ZrSiO4 (space group I41/amd), interstitial H, in the lowest form on its migration path; GGA-PBEsol (remark: not checked against measurements); lowest principal elastic dipole moment at charge +1 and EF = Ev (positive sign: defect expands the lattice): -1.0 eV; P2 (principal elastic dipole components ordered P1 ≤ P2 ≤ P3, positive = expansive), q = +1, EF = E_VBM: 2.2 eV; highest principal component of the elastic dipole tensor, P_max (charge state +1, Fermi level at the valence band maximum, positive for expansion of the host): 4.8 eV